initially clean α-Al2O3(0001) surface with 7.3 O atoms per nm² each replaced by 2 Cl, reaction O(surface) + 2 HCl(g) → 2 Cl(surface) + H2O(g), 1.37 nm^2 surface supercell by r²SCAN+rVV10 (remark: not checked against measurements; a rebuilt layer, which a real surface needn't reach) → mean reaction energy (from zero up to this coverage) -0.51 eV, mean reaction energy (from 5.1 per nm² up to this coverage) 0.39 eV